DFT results

Na2TeF6 [P-31m], P-31m order with 67% unlike pairs by DSH -> calculated VBM–CBM gap 8.00 eV
Ba2MnZnO2SeS [P3m1] by HSE06 (remark: doubtful: two programs disagree under PBEsol) -> calculated VBM–CBM gap 1.99 eV
CoPtNiGa [P4/nmm] by mBEEF -> calculated VBM–CBM gap 0.00 eV
Nb4W5Ta [P4/mmm] by HSE06 -> calculated VBM–CBM gap 0.00 eV
HgVC4N4S4 [I-4] by PBEsol+DMFT -> calculated VBM–CBM gap 0.00 eV
C27H20OS2 [P-1] by vdW-DF3-opt1 -> calculated VBM–CBM gap 1.79 eV
MgHgSn2As4 [I-4] by PBEsol+D3 -> calculated VBM–CBM gap 0.00 eV
HfZrTi2O8 [Cm], -2.4% biaxial strain in the (001) plane, other dimensions held by HSE06 -> calculated VBM–CBM gap 4.38 eV